DFT results

1. Y2Sc2Pb2C (I4/mmm): r²SCAN with spin-orbit coupling Eg (r2SCAN+SOC) 0.00 eV
2. orthorhombic Bi1 P1 (Cmc21): r²SCAN with spin-orbit coupling Eg (r2SCAN+SOC) 0.00 eV
3. HfGeSe (P4/nmm): r²SCAN with spin-orbit coupling Eg (r2SCAN+SOC) 0.00 eV, topologically nontrivial band gap (r2SCAN) 0.00 eV
4. hexagonal Ba1 In2 Sb2 (P-6m2): r²SCAN with spin-orbit coupling Eg (r2SCAN+SOC) 0.11 eV, topologically nontrivial band gap (r2SCAN) 0.11 eV
5. orthorhombic I4 Pt1 (Cmmm): r²SCAN with spin-orbit coupling Eg (r2SCAN+SOC) 0.00 eV
6. KSnS (P-3m1): r²SCAN with spin-orbit coupling Eg (r2SCAN+SOC) 0.20 eV, topologically nontrivial band gap (r2SCAN) 0.20 eV
7. cubic Hg1 Li2 Sn1 (F-43m): r²SCAN with spin-orbit coupling Eg (r2SCAN+SOC) 0.00 eV
8. kawazulite (Bi2Te2Se): r²SCAN with spin-orbit coupling Eg (r2SCAN+SOC) 0.26 eV